{"formula": "nickel monoaluminide (NiAl)", "sg": "Pm-3m", "case": "freestanding 0.74 nm thick membrane with (111) surface orientation, made, 9 atomic layers, both faces Al-terminated, with 7.1 N atoms/nm² adsorbed in an ordered layer on the top face, 300 K, current along [10-1], by projection on atomic spheres", "xc": "r²SCAN", "fraction of the ballistic conductance carried by layer 6 from the top (Ni) [%]": 25.5, "fraction of the ballistic conductance carried by layer 7 from the top (Al) [%]": 2.7, "fraction of the ballistic conductance carried by layer 8 from the top (Ni) [%]": 19.9, "fraction of the ballistic conductance carried by layer 9 from the top (Al) [%]": 3.7}